At the PBEsol level, B2 CaHg (110) (d_slab = 15.8 Å) shows an electron work function of 3.25 eV.

According to LDA, NiSeS (001) (space group P2₁3, no. 198) (d_slab = 8.5 Å) has an electron work function of 4.91 eV.

At the PBEsol level, the (100) face of SrCa₂Ga₂ intermetallic (space group I4/mmm, no. 139) (d_slab = 9.7 Å) shows an electron work function of 2.70 eV.

According to SCAN+rVV10, the (001) surface of MgLa2 (space group Cmcm) (14.3 Å film) (remark: doubtful: the cells may differ in a second way, such as a distortion that only some of them made, so their differences needn't come from the stated change) has an electron work function of 3.18 eV.